Computed values

In₂Ga₅P₇ [No. 44], Hg_Ga (site 1 of 3), 10% Hg substitution by PBEsol (remark: doubtful) -> total spin moment per cell 0.180 μB, largest atomic spin magnetic moment 0.018 μB
Mg4SnGeSi2N8 [P1], neutral Mg-on-Si antisite (site 2 of 2), 32-atom cell by BLYP -> total spin moment per cell 1.999 μB, largest atomic spin magnetic moment 0.253 μB
Sr₂MgWO₆ [No. 87], W_Mg×, 40-atom host supercell by LDA (remark: doubtful: the moment doesn't fit the electron count, so bands are partly filled on this k-mesh) -> total spin moment per cell 1.233 μB, largest atomic spin magnetic moment 0.303 μB
MgTiGeO₅ [No. 38], Ag_Mg (site 2 of 2), 1 in every 6 substituted by PBEsol (remark: doubtful) -> total spin moment per cell 1 μB, largest atomic spin magnetic moment 0.404 μB
CdHfO₃ [No. 161], V_Cd×, 70-atom host supercell by PBEsol (remark: doubtful: the moment doesn't fit the electron count, so bands are partly filled on this k-mesh) -> total spin moment per cell 0.728 μB, largest atomic spin magnetic moment 0.031 μB
TiSnS₄ [No. 156], Ta_Ti, 1 in every 4 substituted by LDA (remark: doubtful) -> total spin moment per cell 0.014 μB, largest atomic spin magnetic moment 0.003 μB
CaF₂ [No. 225], S_F, 1 in every 16 substituted by vdW-DF-cx -> total spin moment per cell 1 μB, largest atomic spin magnetic moment 0.464 μB
InS [No. 187], V_In× (site 1 of 2), 32-atom host supercell by PBEsol+D3(BJ) (remark: doubtful) -> total spin moment per cell 0.332 μB, largest atomic spin magnetic moment 0.070 μB
ScAl₅N₆ [No. 146], V_N× (site 1 of 4), 24-atom host supercell by PBE (remark: doubtful: the moment doesn't fit the electron count, so bands are partly filled on this k-mesh) -> total spin moment per cell 0.875 μB, largest atomic spin magnetic moment 0.037 μB
Na3Bi [Fm-3m], neutral Bi vacancy, 32-atom cell by PBEsol -> total spin moment per cell 1 μB, largest atomic spin magnetic moment 0.025 μB
KBe₂BO₃F₂ [No. 155], V_F×, 36-atom host supercell by PBE -> total spin moment per cell 1 μB, largest atomic spin magnetic moment 0.067 μB
SnGeSiN₄ [No. 9], Nb_Sn, 1 in every 4 substituted by PBEsol -> total spin moment per cell 0.925 μB
MgCdTe₂ [No. 156], V_Cd×, 36-atom host supercell by r2SCAN (remark: doubtful: the moment doesn't fit the electron count, so bands are partly filled on this k-mesh) -> total spin moment per cell 1.63 μB, largest atomic spin magnetic moment 0.181 μB
Li₂FeNiO₄ [No. 119], Fe_Li× (site 1 of 2), 32-atom host supercell by LDA (remark: doubtful) -> total spin moment per cell 13.01 μB
YInO₃ [No. 155], V_In×, 30-atom host supercell by WC -> total spin moment per cell 3 μB, largest atomic spin magnetic moment 0.323 μB
defect chalcopyrite HgGa₂Se₄ [No. 82], Se_Ga× (site 2 of 2), 35-atom host supercell by PBEsol -> total spin moment per cell 1 μB